First-principles data

Task: estimate the PBE result for HfTa3Nb2N6 (Cm) (remark: doubtful: the cell and its end members may not have kept one structure).
Answer: ΔH_mix relative to HfNb5N6 (C2/m) and HfTa5N6 (C2/m) -12.73 meV atom⁻¹